Q: What does PBEsol+DMFT give for half-Heusler TiPtGe?
A: The largest long-lived d-shell local moment in the paramagnetic state is 0.028 μ_B and the maximum instantaneous local moment of a d shell is 1.574 μ_B.

Q: What does HSE06 give for a neutral Ba vacancy (site 1 of 2) in monoclinic ordered Ba0.5Sr0.25Ca0.25O in P2/m (32-atom cell)?
A: The calculated maximum gap around the Fermi energy is 2.878 eV, the calculated E_LUMO − E_HOMO is 1.127 eV, the total spin moment per cell is 2 μ_B and the maximum site-projected spin moment is 0.494 μ_B.

Task: estimate the HSE06 result for a Zn dopant on a Ga site in tetragonal NiGa4Al in I4/mcm (1 in 16) (remark: doubtful).
Answer: D(E) averaged from about 0.4 eV below to about 0.4 eV above EF 0.226 states/eV per atom

Task: estimate the r²SCAN result for ZnHfO3 in R3c.
Answer: calculated VBM–CBM gap 4.25 eV

Task: estimate the HSE06 result for neutral C in an interstitial position in tetragonal MgWRh6 in P4/mmm (32-atom cell).
Answer: D(E) averaged from about 0.4 eV below to about 0.4 eV above EF 0.460 states/eV per atom

Q: What does HSE06 give for a Ge dopant on a Si site (site 5 of 5) in orthorhombic ordered Sn0.125Si0.875C in Pmm2 (7.14% Ge)?
A: The a is 3.141 angstrom, the unit-cell edge length b is 6.291 angstrom, the unit-cell parameter c is 8.904 angstrom, the average nearest-neighbor distance at the 4-coordinate dopant site is 1.976 angstrom and the ΔV/V (per-atom volumes) is 0.862 %.

Task: estimate the PBEsol result for a neutral B interstitial in Y8GeAs4S3 in R-3m (32-atom cell, from the pure elements).
Answer: defect formation enthalpy ΔHf 2.45 eV

Task: estimate the r²SCAN result for a Mg dopant on an Y site in tetragonal Y2BiO2 in I4/mmm (1 in 10).
Answer: D(E) averaged from about 0.4 eV below to about 0.4 eV above EF 0.129 states/eV per atom

Q: What does r²SCAN give for the (10-10) surface of rhombohedral V6Au in R-3 (16.1 Å film)?
A: The mean nearest-neighbour (NN) spacing is 2.468 angstrom, the vertical distance between the film's topmost and bottommost nuclei is 15.19 angstrom and the minimum nearest-neighbour distance is 2.367 angstrom.

Task: estimate the r2SCAN+SOC result for a neutral Ar interstitial in Ti10Al3Sb3 in P-62m (32-atom cell, from the pure elements).
Answer: defect formation enthalpy ΔHf 4.25 eV

Q: What does PBEsol give for Ti2NbMoC4 in R-3m?
A: The lowest optical-branch frequency at the BZ center (negative for an imaginary mode) is 122.5 cm⁻¹.

Q: What does r²SCAN give for trigonal Ca3AuIn3Ge2 in P31m?
A: The a is 7.373 angstrom and the unit-cell parameter c is 4.495 angstrom.

Q: What does HSE06 give for the (10-10) surface of hexagonal Fr3OI in P6_3/mmc (14.1 Å film)?
A: The ionization energy is 3.91 eV.

Q: What does r²SCAN give for the (001) surface of tetragonal CaMg4Pd2 in P4_2/mnm (4.4 Å film)?
A: The electron work function is 3.36 eV.

Q: What does HSE06 give for the (001) surface of monoclinic CsTiTe2 in C2/c (5.9 Å film)?
A: The ionization energy is 5.47 eV.

Q: What does HSE06 give for a (100) film of CoZnSn (about 10 Å thick (on the ordered crystal's own axes), with Cu for the outermost Co)?
A: The calculated VBM–CBM gap is 0.00 eV.